First-principles data

r2SCAN+SOC predicts that AuIrSr<sub>2</sub>C (P4/mmm, no. 123) has a heat of formation of -0.48 eV per atom.